DFT results

Ni(111) under 1.5% of biaxial tension by r2SCAN+rVV10 => work function φ 4.90 eV
Si-doped t-HfO2 (P42/nmc, 6.25% Si on cation sites), fully relaxed, single Hf30Si2O64 SQS by HSE06 hybrid DFT (remark: the same calculation in r2SCAN+rVV10 missed its lab check; the tetragonal cell is distorted, and is tetragonal only on average; the cell is held, and may deform if free; functionals disagree widely) => mean strain-clamped static permittivity, electronic plus ionic 79.7, lowest principal static dielectric constant at constant strain 19.4, intermediate principal component of the static permittivity tensor (clamped) 41.6, maximum principal value of the clamped static dielectric tensor (constant strain) 178.0
(0001) surface of LaF3, reaction La* + 3 F* + 3 SiH4(g) → La vacancy + LaH3(g) + 3 SiH3F(g) at a top La atom (originally bonded to 9 F), lateral cell area of 1.33 nm² by rev-vdW-DF2//r2SCAN+rVV10 (remark: r2SCAN+rVV10 missed its lab check on which materials etch) => overall reaction energy per removed atom 9.68 eV
reaction 1/2 [Al(N(CH3)2)3]2(g) + RuO4(g) + 11/2 H2(g) → RuAl(s) + 3 HN(CH3)2(g) + 4 H2O(g) by optB88-vdW//rev-vdW-DF2 (remark: this method missed its lab check, putting depositions too far uphill) => E_elec(products) − E_elec(reactants) -5.36 eV, ΔG_rxn (200 °C, each gas at 1 bar) -5.27 eV, ΔG_rxn (300 °C, each gas at 1 bar) -5.45 eV, ΔG_rxn (400 °C, each gas at 1 bar) -5.60 eV
gaseous Ru(dmbd), name: (2,3-dimethylbutadiene)ruthenium by ωB97X-D3(BJ) => zero-point vibrational energy (ZPVE) 3.916 eV
amorphous In-Zn-O with In:Zn = 1:5, O atom (bonded to 4 Zn; 3.41 Å from the defect) at an O vacancy holding two H (charge +2; as one H on metal and a hydroxyl; the missing O was bonded to 3 In; nearest metals In at 2.1 Å, In at 2.2 Å, In at 2.9 Å, Zn at 3.5 Å and In at 3.6 Å) by r2SCAN meta-GGA (remark: not checked against measurements; a learned potential made the glass; without the cell's charged background, about 0.2 eV higher per unit of positive charge; with the core hole its sign may differ) => initial-state contribution to the O 1s binding energy shift from the average over O atoms in the defect-free film 0.25 eV, initial-state oxygen 1s core-electron binding energy minus that of the same atom without the defect 0.09 eV
InGaZnO4 (amorphous, initially bare) after O → S substitution at 12.0 nm⁻², lateral cell area of 1.16 nm² by rev-vdW-DF2//r2SCAN+rVV10 (remark: a rebuilt layer, which a real surface needn't reach; one patch of a glass that a learned potential made; the slab may be too thin) => E_vac(modified) − E_vac(unmodified), each relative to the potential deep in the slab 0.23 eV
PH3 adsorbed on amorphous SiO2 with 2.1 OSiMe3 and 2.1 OH per nm², coverage 0.69 per nm², intact by ωB97M-V//r2SCAN+rVV10 (remark: not checked against measurements; one small patch, and a learned potential made the glass; the surface is metastable, as it has a lower form) => adsorption energy E_ads (negative = exothermic) -0.30 eV
amorphous Si3N4 with 4.3 NH2 and 4.3 NH per 100 Å² of surface, reaction [C2H3O2]* + Mo(MeCp)(CO)2(NO) → [C2H3O2]Mo(MeCp)(CO)(NO)* + CO (Mo(MeCp)(CO)2(NO) = dicarbonyl(methylcyclopentadienyl)(nitrosyl)molybdenum) at a full inhibitor layer of acetic acid (bound by AcOH + NH2* → C2H3O2* + NH3; 4.3 per nm²), less one molecule per cell,, 1.16 nm² slab cell, gas phase at 10 Pa by transition-state theory on r2SCAN+rVV10 (remark: not checked against measurements; its edge-sharing tetrahedra may be unusually reactive; one patch of a glass that a learned potential made; the slab has a lower form; with estimated vibrations) => common logarithm of the net per-site reaction rate in s⁻¹ at 150 °C, competition from other reactions ignored -11.3, common logarithm of the net per-site reaction rate in s⁻¹ at 250 °C, competition from other reactions ignored -9.3, common logarithm of the net per-site reaction rate in s⁻¹ at 350 °C, competition from other reactions ignored -8.0
amorphous In-Ga-O with In:Ga = 3:1, O atom (bonded to 3 In; 3.14 Å from the defect) at an O vacancy holding two H (charge +2; as one H on metal and a hydroxyl; the missing O was bonded to 1 In and 2 Ga; nearest metals Ga at 1.7 Å, Ga at 2.2 Å, In at 2.4 Å, In at 3.2 Å and Ga at 3.4 Å) by r2SCAN meta-GGA (remark: such values missed their lab check; a learned potential made the glass; includes a lasting rearrangement of the glass) => ¹⁷O quadrupolar coupling constant C_Q 6.12 MHz, electric field gradient asymmetry parameter 0.36
H_i defect in amorphous In-Ga-Zn oxide, cation ratio In:Ga:Zn = 5:1:6, simulation cell of 162 atoms, sample ID 6 by r2SCAN meta-GGA (remark: a learned potential made the glass; not checked against measurements; the RPA puts such levels lower in energy) => energy below the CB edge at which the formation energies of the most stable +1 site and the most stable -1 site cross (hydride only for charge -1) -1.06 eV
vacant O site near the boundary between non-crystalline HfO2 and non-crystalline InGa3Zn2O8, 0.7 Å into the amorphous InGa3Zn2O8 from interface 1, total charge +2, reaction: H in the O vacancy + H on a nearby anion → the vacancy + H2 by r2SCAN meta-GGA (remark: one path at one site in one model; the H2 is bound to the site; the end is hardly a minimum; the reactants have a lower arrangement; only H's modes are counted, with one too many at the saddle; not checked against measurements) => zero-point energy contribution to the forward reaction barrier for hydrogen (¹H) -0.080 eV, ΔZPE of the forward barrier for D -0.056 eV, ZPE correction to the reverse activation energy (H) -0.017 eV, ZPE correction to the reverse activation energy (D) -0.012 eV, ZPE(final state) − ZPE(initial state), H isotope -0.063 eV, zero-point energy correction to the reaction energy, with deuterium -0.044 eV